Computed values

## Cu2ZnSnS4 (I-42m), Hf substituting for Zn, 1 in 4
r2SCAN results
lattice constant a: 5.500 Å
lattice constant c: 10.81 Å
mean distance from the doped site to its 4 nearest neighbours: 2.398 Å
change in volume per atom: 3.155 %

## La2Pd6Al (R-3m, no. 166)
r2SCAN results
lattice constant a: 5.827 Å
lattice constant c: 17.55 Å
density: 9.109 g/cm³
mean distance to the nearest neighbour: 2.590 Å
shortest distance between two atoms: 2.481 Å

## Au4Ga3Sn3 (P3m1, no. 156), cadmium substitutional on gallium (Cd_Ga) (site 1 of 3), 8.33% Cd
r2SCAN results
lattice constant a: 4.371 Å
lattice constant c: 13.05 Å
mean distance from the doped site to its 4 nearest neighbours: 2.776 Å
change in volume per atom: 0.497 %

## HfSnSe2Te2 (P3m1, no. 156)
r²SCAN+D3(BJ) results
lattice constant a: 3.911 Å
lattice constant c: 13.04 Å

## Au3Ag12Cu (P4/mmm)
r2SCAN results
lattice constant a: 4.107 Å
lattice constant c: 16.11 Å

## Sn2Sb2STe4 (P-3m1), Pb substituting for Sb, 1 in 8
r²SCAN+rVV10 results
lattice constant a: 4.279 Å
lattice constant c: 17.30 Å
mean distance from the doped site to its 6 nearest neighbours: 3.182 Å
change in volume per atom: -0.434 %

## FePt5 (P4/mmm, no. 123)
PBEsol results
lattice constant a: 2.736 Å
lattice constant c: 11.62 Å
density: 19.69 g/cm³
mean distance to the nearest neighbour: 2.680 Å
shortest distance between two atoms: 2.625 Å

## Au3Cu7Ga4 (P-1)
r2SCAN results
lattice constant a: 4.083 Å
lattice constant b: 6.472 Å
lattice constant c: 8.077 Å

## La2Rh3CuGa4 (P-4m2, no. 115), indium substitutional on gallium (In_Ga) (site 2 of 3), 1 in 16
r2SCAN results
lattice constant a: 4.316 Å
lattice constant c: 10.17 Å
mean distance from the doped site to its 4 nearest neighbours: 2.671 Å
change in volume per atom: 0.914 %

## TiGe3O8 (Pmmm, no. 47), antimony substitutional on germanium (Sb_Ge) (site 2 of 3), 1 in 9
r2SCAN results
lattice constant a: 2.905 Å
lattice constant b: 6.363 Å
lattice constant c: 6.379 Å
mean distance from the doped site to its 6 nearest neighbours: 1.970 Å
change in volume per atom: 2.276 %

## HfVS2Te2 (P2/m, no. 10), antimony substitutional on tellurium (Sb_Te), 1 in 8
r²SCAN+D3(BJ) results
lattice constant a: 6.274 Å
lattice constant b: 3.547 Å
lattice constant c: 6.478 Å
mean distance from the doped site to its 3 nearest neighbours: 2.937 Å
change in volume per atom: -0.558 %

## Ga4BNP4 (Cm, no. 8)
PBEsol results
lattice constant a: 11.67 Å
lattice constant b: 3.593 Å
lattice constant c: 8.851 Å
density: 4.363 g/cm³
mean distance to the nearest neighbour: 2.055 Å
β of the conventional cell: 118.7 °